Crystal, Symmetry, Case, Theory, DFT (RPBE) adsorption energy for S* [eV]
orthorhombic Fe3B, No. 62, "(101) surface plane, slab: large", RPBE, -2.52
ScNi2Si2, I4/mmm, (001) surface, RPBE, -2.49